Computed values

trigonal Al2Ta6O11 in No. 164, temperature: 300; Boltzmann equation in the hybrid HSE06; mean lattice thermal conductivity in HSE06 at 300 K 26.4 W/(m K); lattice thermal conductivity in its worst direction at 300 K by the Boltzmann equation in HSE06 18.16 W/(m K); ratio of the best direction's lattice thermal conductivity to the worst's at 300 K by the Boltzmann equation in HSE06 1.68; mean width of the phonons, as a share of their frequency, at 300 K by the Boltzmann equation in HSE06 0.74 %; share of the lattice thermal conductivity that is tunnelling between modes at 300 K by the Boltzmann equation in HSE06 0.85 %
orthorhombic disilicon dinitride oxide in No. 60, temperature: 300; Boltzmann equation in the hybrid HSE06; mean lattice thermal conductivity in HSE06 at 300 K 68.9 W/(m K); lattice thermal conductivity in its worst direction at 300 K by the Boltzmann equation in HSE06 53.49 W/(m K); ratio of the best direction's lattice thermal conductivity to the worst's at 300 K by the Boltzmann equation in HSE06 1.48; mean width of the phonons, as a share of their frequency, at 300 K by the Boltzmann equation in HSE06 0.38 %; share of the lattice thermal conductivity that is tunnelling between modes at 300 K by the Boltzmann equation in HSE06 0.56 %
orthorhombic CuMgPt2O6 in No. 65, temperature: 300; Boltzmann equation in the hybrid HSE06 (remark: without scattering by spins); mean lattice thermal conductivity in HSE06 at 300 K 27.7 W/(m K); lattice thermal conductivity in its worst direction at 300 K by the Boltzmann equation in HSE06 15.51 W/(m K); ratio of the best direction's lattice thermal conductivity to the worst's at 300 K by the Boltzmann equation in HSE06 2.82
melilite-type K2CoV2O7, temperature: 300; Boltzmann equation in the hybrid HSE06 (remark: without scattering by spins); mean lattice thermal conductivity in HSE06 at 300 K 1.03 W/(m K); lattice thermal conductivity in its worst direction at 300 K by the Boltzmann equation in HSE06 0.60 W/(m K); ratio of the best direction's lattice thermal conductivity to the worst's at 300 K by the Boltzmann equation in HSE06 2.09
VCoGe in F-43m, temperature: 300; Boltzmann equation in the hybrid HSE06; mean lattice thermal conductivity in HSE06 at 300 K 35.1 W/(m K); lattice thermal conductivity in its worst direction at 300 K by the Boltzmann equation in HSE06 35.09 W/(m K); ratio of the best direction's lattice thermal conductivity to the worst's at 300 K by the Boltzmann equation in HSE06 1.00; mean width of the phonons, as a share of their frequency, at 300 K by the Boltzmann equation in HSE06 0.35 %; share of the lattice thermal conductivity that is tunnelling between modes at 300 K by the Boltzmann equation in HSE06 0.38 %
orthorhombic magnesium orthostannate in No. 55, temperature: 300; Boltzmann equation in the hybrid HSE06; mean lattice thermal conductivity in HSE06 at 300 K 9.61 W/(m K); lattice thermal conductivity in its worst direction at 300 K by the Boltzmann equation in HSE06 8.28 W/(m K); ratio of the best direction's lattice thermal conductivity to the worst's at 300 K by the Boltzmann equation in HSE06 1.46; mean width of the phonons, as a share of their frequency, in HSE06 at 300 K 2.1 %; share of the lattice thermal conductivity that is tunnelling between modes at 300 K by the Boltzmann equation in HSE06 4.89 %
triclinic CuOsF6 in No. 2, temperature: 300; Boltzmann equation in the hybrid HSE06 (remark: without scattering by spins); mean lattice thermal conductivity in HSE06 at 300 K 3.9 W/(m K); lattice thermal conductivity in its worst direction at 300 K by the Boltzmann equation in HSE06 1.46 W/(m K); ratio of the best direction's lattice thermal conductivity to the worst's at 300 K by the Boltzmann equation in HSE06 4.04
monoclinic rubidium disilicate in No. 15, temperature: 300; Boltzmann equation in the hybrid HSE06; mean lattice thermal conductivity in HSE06 at 300 K 0.49 W/(m K); lattice thermal conductivity in its worst direction at 300 K by the Boltzmann equation in HSE06 0.42 W/(m K); ratio of the best direction's lattice thermal conductivity to the worst's at 300 K by the Boltzmann equation in HSE06 1.30; mean width of the phonons, as a share of their frequency, at 300 K by the Boltzmann equation in HSE06 4.93 %; share of the lattice thermal conductivity that is tunnelling between modes at 300 K by the Boltzmann equation in HSE06 51.04 %
tetragonal TiGeO4 in No. 119, temperature: 300; Boltzmann equation in the hybrid HSE06; mean lattice thermal conductivity in HSE06 at 300 K 21.8 W/(m K); lattice thermal conductivity in its worst direction at 300 K by the Boltzmann equation in HSE06 17.59 W/(m K); ratio of the best direction's lattice thermal conductivity to the worst's at 300 K by the Boltzmann equation in HSE06 1.36; mean width of the phonons, as a share of their frequency, at 300 K by the Boltzmann equation in HSE06 1.49 %; share of the lattice thermal conductivity that is tunnelling between modes at 300 K by the Boltzmann equation in HSE06 1.50 %
NaCaWReO8 in I-4, temperature: 300; Boltzmann equation in the hybrid HSE06; mean lattice thermal conductivity in HSE06 at 300 K 1.26 W/(m K); lattice thermal conductivity in its worst direction at 300 K by the Boltzmann equation in HSE06 1.07 W/(m K); ratio of the best direction's lattice thermal conductivity to the worst's at 300 K by the Boltzmann equation in HSE06 1.26; mean width of the phonons, as a share of their frequency, at 300 K by the Boltzmann equation in HSE06 5.23 %; share of the lattice thermal conductivity that is tunnelling between modes at 300 K by the Boltzmann equation in HSE06 25.49 %
rhombohedral TlCuF6 in No. 148, temperature: 300; Boltzmann equation in the hybrid HSE06 (remark: without scattering by spins); mean lattice thermal conductivity in HSE06 at 300 K 4.3 W/(m K); lattice thermal conductivity in its worst direction at 300 K by the Boltzmann equation in HSE06 3.75 W/(m K); ratio of the best direction's lattice thermal conductivity to the worst's at 300 K by the Boltzmann equation in HSE06 1.47
orthorhombic Cs2AgNbTe4 in No. 70, temperature: 300; Boltzmann equation in the hybrid HSE06; mean lattice thermal conductivity in HSE06 at 300 K 0.23 W/(m K); lattice thermal conductivity in its worst direction at 300 K by the Boltzmann equation in HSE06 0.14 W/(m K); ratio of the best direction's lattice thermal conductivity to the worst's at 300 K by the Boltzmann equation in HSE06 2.57; mean width of the phonons, as a share of their frequency, at 300 K by the Boltzmann equation in HSE06 7.05 %; share of the lattice thermal conductivity that is tunnelling between modes at 300 K by the Boltzmann equation in HSE06 30.18 %